Within harmonic transition-state theory on rev-vdW-DF2, the dissociation of adsorbed SiH2F into adsorbed SiH2 and F on the Ni/Si-terminated NiSi(111) surface (remark: this method missed its lab check on barriers) is found to have a base-10 logarithm of the forward reaction rate constant in s⁻¹ at 200 °C of 6.7, a base-10 logarithm of the forward reaction rate constant in s⁻¹ at 300 °C of 7.7, a base-10 logarithm of the forward reaction rate constant in s⁻¹ at 400 °C of 8.4 and a log10 of the reverse rate coefficient in s⁻¹ per surface site at 300 °C, for unit coverages of the reacting species of 3.8.
Na_Al in YAG (Y3Al5O12) (space group Ia-3d) (Wyckoff 16a site, 6-fold coordinated by O, mean neighbour distance 1.92 Å) was studied in DD-RSH-CAM (remark: this charge state isn't settled), where its nearest-neighbour distance dNN of Na (neighbour: O), charge -2 equals 2.21 Å and its off-centre displacement of the Na atom at charge -2 equals 0.00 Å.
the dissociation of adsorbed PF3 into adsorbed PF2 and F on the Al/Ir-terminated IrAl(110) surface was studied in optB88-vdW//rev-vdW-DF2 (remark: not checked against measurements), where its ΔE_rxn (species adsorbed separately) equals -0.18 eV.
Within PBEsol, B interstitial at the 1/3⟨11-20⟩(0001) edge dislocation in Ru (space group P6_3/mmc) (Burgers vector b = 1/3⟨11-20⟩, dislocation line ∥ ⟨1-100⟩, glide plane (0001), defect spacing along the line 9.3 Å) is found to have a distance between B and its closest neighboring atom at the core of 2.1 Å, a Löwdin charge on B at the dislocation core of -0.77 e, a distance from the dislocation core center to the most stable site of 2.5 Å and an excess Voronoi volume of the lowest-energy site, evaluated in the undecorated dislocation core of 8.5 %.